Simulation summary

Crystal & Space group & Functional & Unscreened intraband plasma energy [eV] & Minimum unscreened plasma energy over polarizations [eV] & ħω of the lowest plasmon [eV] & Plasmonic quality factor −ε_1/ε_2 at 633 nm & Absorptance averaged over the solar spectrum in the opaque limit [%] & Visible light transmittance of a 10 nm film [%] \\
\hline
Pt2CuZn6 & C2/m & r2SCAN & 6.48 & 5.98 & 14.92 & 0.59 & 30 & 25 \\
orthorhombic La3B4 & Immm, no. 71 & r2SCAN & 4.86 & 2.31 & 9.94 & 0.45 & 45 & 42 \\